Si_Al in CoAl(110) (Al/Co-terminated, site depth 2.1 Å) | rev-vdW-DF2 | Si z-coordinate relative to the top atoms of the clean slab (positive towards vacuum) -2.15 angstrom | shift of Si from its lattice site 0.03 angstrom | shortest d(Si–Co) 2.30 angstrom | Bader charge on Si 0.35 e | maximum atomic displacement d$_{max}$ in the host 0.11 angstrom